According to r²SCAN on r²SCAN+rVV10 geometries, a surface Hf atom (bonded to 5 O, and to F of the adsorbate; 1.4 Å below the adsorbate-free surface's top heavy atom) beside intact adsorbed CHF3 on bare monoclinic HfO2(001) (coverage 0.95 per nm²) (remark: the surface is metastable, as it has a lower form; a bond of the surface opens) has a Bader atomic charge q(Hf) in the electronic ground state of 2.60 e and a final-state partial charge on Hf from Bader analysis, including the charge of the core hole of 2.76 e.